First-principles data

a-SiO₂ with 4.1 surface OH sites per nm², band of the Si-O stretch of OH bonded to Si (mixed with the motion of the slab's own bonds; the lower in wavenumber of 2 such; one mode per cell) at the reacting site before the step O-H* + (O)2Hf(C5H5)(NMe2)* → (O)3Hf(C5H5)* + HNMe2 (earlier: HfCp(NMe2)3 binds at O-H and loses NMe2 as HNMe2, then the grafted group loses NMe2 as HNMe2 to another O-H), cell area 1.5 nm²
functional: GGA-PBEsol
remark: not checked against measurements; one small patch, and a learned potential made the glass; rough, from few k-points
infrared band strength per cell, summed over the two in-plane axes: 240 km/mol